First-principles data

Ti substituting for Si at the coincidence interface of C54 TiSi2(001) with Si-terminated 3C-SiC(111), one antisite atom per 0.59 nm², matched at 3:7 surface cells, rotated by 10.7°, SiC strained by 1.6% and 1%, with a the shortest axis and c the longest
functional: DFT-r2SCAN
remark: this method missed its lab check; an idealized interface, with no sites tried inside the SiC
Rice–Wang strengthening energy per antisite atom on the TiSi2 fracture surface (positive if strengthening, negative if embrittling): 0.46 eV
areal change in work of separation, antisite atom on the TiSi2 fracture surface: 0.12 J/m²

β-Si3N4, C in an interstitial position (C_i), charge -1, spin 1/2, about Cs symmetry, nucleus: N with 3 Si at 1.73 to 1.74 Å, 3.47 Å from the atom with the most spin, mean of 2 alike
functional: DFT-HSE06
¹⁴N isotropic hyperfine coupling constant: 2.58 MHz
dipolar hyperfine coupling T of ¹⁴N (A∥ = A_iso + 2T): 0.31 MHz
e²Qq/h (¹⁴N): -2.27 MHz
EFG asymmetry (Vxx − Vyy)/Vzz: 0.11
spin-up minus spin-down electron count in the atom's Voronoi cell: 0.006 electrons
s-orbital spin population in the atom's PAW sphere: 0.001 electrons

dissociation of an isolated IrI3 molecule into IrI2 and I⁻ upon capture of a free electron
functional: CCSD(T)//ωB97X-D3(BJ)
remark: not checked against measurements; a ground state's spin is unsure
Eth (thermochemical, 0 K): -1.52 eV

compressively strained SiO2/Si(001) (1.5% biaxial), O atom (bonded to 2 Si at 1.61 to 1.63 Å with an angle of 166°; 1.6 Å from the defect's centre; 0.4 Å into the amorphous SiO2 from the interface) at a Si dangling bond (backed by two Si and one O) (charge 0; spin moment 1 μB; 0.8 Å into the Si from the interface) in a stack
functional: PBEsol ΔSCF on HSE06 geometries
remark: atoms' shifts narrowly missed their lab check; one small model of the interface
O 1s chemical shift due to initial-state effects, relative to the same atom in the defect-free system: 0.22 eV
O 1s chemical shift due to final-state effects, relative to the same atom in the defect-free system: -0.22 eV